{"compound": "half-Heusler ZrNiPb(210) surface", "system": "non-spin-polarized", "method": "r2SCAN+rVV10", "surface energy [J/m2]": 2.12}
{"compound": "Zn₃₅NbO₃₆(001) surface", "space_group": "#8", "method": "r2SCAN", "surface energy [J/m2]": 1.02}
{"compound": "jeppeite (K2Ti6O13)", "space_group": "C2/m", "system": "(20-1) surface", "method": "r2SCAN", "surface energy [J/m2]": 0.76}
{"compound": "SrPdCu(102) surface", "space_group": "#62", "method": "r2SCAN", "surface energy [J/m2]": 0.85}